With HSE06-D3//r2SCAN+rVV10, we obtain for HNMe2 adsorbed on aminated monoclinic HfO2(001), with 3.8 bridging NH2 and 3.8 bridging OH per nm² (coverage 0.95 × 10¹⁴ cm⁻², molecular state) (remark: not checked against measurements; the surface is metastable, as it has a lower form) an adsorption energy (negative if bound) of -0.87 eV.

Calculations on Ni3Sn-type MoRh3 with RPBE + Boltzmann transport (remark: the same calculation in r2SCAN missed its lab check) yield a phonon-limited resistivity at 295 K (along a) of 21.1 μΩ cm, a phonon-limited resistivity at 295 K (along c) of 21.0 μΩ cm and a phonon-limited resistivity at 295 K (averaged over directions) of 21.1 μΩ cm.

Calculations on interstitially incorporated C close to where the SiO2 film meets the 4H-SiC(11-20) substrate (amorphous SiO2 side of interface 1, depth 4.7 Å, bound to 2 O and 1 Si in the +2 charge state, 1 O and 2 Si in the -2 state) with HSE (remark: one site in one model; a metastable level; includes a wider rearrangement of the stack; the defect moves or rebonds away from this site; not converged with the cell's size; this method missed its lab check; includes rebonding) yield a vertical level above valence band of 4H-SiC (charge +1 to +2) of 0.21 eV, a relaxation energy after the vertical transition (charge +1 to +2) of 2.17 eV and a mass-weighted displacement ΔQ between the charge states (+2/+1) of 21.7 amu^½ Å.

With rev-vdW-DF2 on r2SCAN+rVV10 geometries, we obtain for one He atom in porous organosilicate glass (SiCOH) with two methyl groups to three Si (modelled as Si27C18O45H54) (at one cell's bottleneck, centred 2.62 Å from the nearest atom of the undisturbed glass, closest contact He to H 2.72 Å) (remark: not checked against measurements; the glass is a bond-switching model) a barrier to permeation (highest point of the easiest path through the glass, relative to the free gas) of -0.03 eV and a barrier to diffusion (highest point of the easiest path through the glass, relative to the lowest site) of 0.01 eV.

With r2SCAN ΔSCF on r2SCAN+rVV10 geometries, we obtain for an N atom (bonded to 2 C and Hf; one of 2 alike) of intact adsorbed HfCp(NMe2)3 on Ru(0001), with a quarter layer of O in hcp hollows (2×2) (coverage 0.99 per nm²) (remark: not checked against measurements; the hole is probably overscreened in this small cell) a core-level N 1s binding-energy shift (relative to N bonded to 2 C and Hf in gaseous HfCp(NMe2)3, after adding the adsorbate-free surface's work function) of 0.21 eV and a final-state (screening) part of the N 1s shift (relative to N bonded to 2 C and Hf in gaseous HfCp(NMe2)3, after adding the adsorbate-free surface's work function) of -1.50 eV.

With r²SCAN, we obtain for a carbon-on-oxygen substitution (CO) in WO3 in #14 (4e Wyckoff site, 2 W neighbours, mean distance 1.97 Å) a Bader charge of the C atom (defect charge +6) of 2.41 e and a Bader charge of the C atom (defect charge +5) of 2.41 e.

With r2SCAN+rVV10, we obtain for RuCp2 adsorbed on bare Cu2O(111) (coverage 0.81 × 10¹⁴ cm⁻², molecular state) a shortest bond from adsorbate C to surface Cu of 2.12 Å, a largest change in C-C bond length on adsorption of 0.044 Å and a largest change in Ru-C bond length on adsorption of 0.017 Å.

Calculations on gaseous IrI(CO)⁺ (doublet, cation of: carbonyliodoiridium) with PBE0-D3(BJ)//ωB97X-D3(BJ) yield an electronic energy of the quartet relative to the doublet of 0.59 eV.

With GGA-PBEsol, we obtain for a 6-atom Ag cluster on TiN(111) capped by 1 ML F occupying the N sites of the following layer (before reaction with the surface) (remark: the same calculation in r2SCAN+rVV10 missed its lab check; a larger cell may hold a lower, longer shape; an idealized termination) an energy of the heaped or upright form less the flat-lying form of 0.15 eV.

With non-spin-polarized r2SCAN+rVV10//rev-vdW-DF2 in VASP, we obtain for the reaction AlCl4* → AlCl3* + Cl* on RhAl(110) (remark: the same calculation in rev-vdW-DF2 missed its lab check; these minima needn't be the lowest) a forward barrier from the local minimum just before the transition state of 0.553 eV and a reverse barrier from the local minimum just after the transition state of 0.746 eV.

Calculations on a free-standing 1.75 nm thick (0001) film of MoP in P-6m2 (11 atomic layers, both faces Mo-terminated, with 5.5 N atoms/nm² adsorbed in an ordered layer on the top face, 300 K, current along [1-100]) with RPBE on rescaled r2SCAN geometries (remark: not checked against measurements) yield a ballistic conductance per width (Fermi level shifted by -0.2 eV) of 11.9 G₀/nm, a ballistic conductance per width (Fermi level shifted by -0.1 eV) of 11.1 G₀/nm, a ballistic conductance per width (Fermi level shifted by +0.1 eV) of 10.4 G₀/nm and a ballistic conductance per width (Fermi level shifted by +0.2 eV) of 10.1 G₀/nm.

Calculations on diethylzinc adsorbed on a full inhibitor layer of aniline (bound by aniline → C6H6N* + ½ H2; 2.6 per nm²), less one molecule per cell, on clean Mo(110) surface (lateral cell area: 1.54 nm²) with transition-state theory on r2SCAN+rVV10 (remark: not checked against measurements; with estimated vibrations) yield a Arrhenius activation energy of molecular desorption (250 °C) of 1.96 eV, a log10 of the prefactor of molecular desorption in s⁻¹ (250 °C) of 17.8, a log10 of the rate constant of molecular desorption in s⁻¹ (150 °C) of -5.5, a log10 of the rate constant of molecular desorption in s⁻¹ (250 °C) of -1.1 and a log10 of the rate constant of molecular desorption in s⁻¹ (350 °C) of 1.9.

With RPBE//r2SCAN+rVV10, we obtain for the removal of one surface atom as H2O(g) on rearranged OH-terminated amorphous SiO2 after adsorption of 5.5 HF/nm² (lateral cell area of 1.45 nm²) (remark: not checked against measurements; a rebuilt layer, which a real surface needn't reach; an upper bound; one patch of a glass that a learned potential made) a removal energy (at the easiest site found, with any ligands taken from the surface) of 0.11 eV.

Calculations on the ZrClI + Cl⁺ + 2e⁻ channel in the electron ionization of gas-phase ZrCl2I with r2SCAN-D4//ωB97X-D3(BJ) (remark: not checked against measurements) yield a thermochemical threshold energy at 0 K of 18.29 eV.

Calculations on the gas-phase dissociation FeCpCl(CO) → FeCp(CO) + Cl with PBE0-D3(BJ)//ωB97X-D3(BJ) (remark: not checked against measurements; a ground state's spin is unsure) yield a bond dissociation energy at 0 K of 3.26 eV.

Calculations on an isolated pair of neutral S and Pb atoms (lowest electronic state found, the interaction energy over the bare nuclei's repulsion) with scalar-relativistic r2SCAN (remark: not checked against measurements; lacks spin-orbit coupling, which matters here) yield a screening function (1.6 Å apart) of 0.000745, a screening function (1.8 Å apart) of 1.78e-05, a screening function (2 Å apart) of -0.000366 and a screening function (2.2 Å apart) of -0.000539.